Calculated properties

α-quartz SiO2 in P3221, P on Si's site next to a vacancy of O, charge 0, spin 1/2, about C1 symmetry, nucleus: O with 1 Si at 1.62 Å and 1 P at 1.64 Å, 4.11 Å from the atom with the most spin
functional: HSE06
isotropic hyperfine interaction with the oxygen-17 nucleus: -90.8 MHz
electron–nuclear dipolar coupling constant T for ¹⁷O (A∥ = A_iso + 2T): -15.4 MHz
eQV_zz/h at the ¹⁷O nucleus: -6.63 MHz
EFG asymmetry parameter η: 0.30
spin density integrated over the atom's Voronoi cell: 0.094 electrons
spin-up minus spin-down s occupation in the atom's PAW sphere: 0.010 electrons

m-hafnium oxide, (Sn_{Hf}–V_{O}) defect complex, charge -1, spin 1/2, on the O site with 3 Hf at a mean 2.08 Å, about C1 symmetry, nucleus: O with 3 Hf at 2.09 to 2.14 Å and 1 Sn at 2.44 Å, 2.44 Å from the atom with the most spin
functional: PBEsol on HSE06 geometries
isotropic hyperfine interaction with the oxygen-17 nucleus: -52.5 MHz
electron–nuclear dipolar coupling constant T for ¹⁷O (A∥ = A_iso + 2T): -5.89 MHz
eQV_zz/h at the ¹⁷O nucleus: 0.34 MHz
spin density integrated over the atom's Voronoi cell: 0.054 electrons